r²SCAN predicts that Cd6HgTe7 (space group R3m, rhombohedral) has a volume of 35 A^3/atom.